Calculated properties

At the HSE06 hybrid DFT level, alpha-gallium(III) oxide (strained +2.25% in shear between [11-20] and [1-100]) shows a calculated energy gap of 4.53 eV. Experiment gives unstrained Ga2O3 (α, corundum, R-3c) a band gap of 5.1 eV.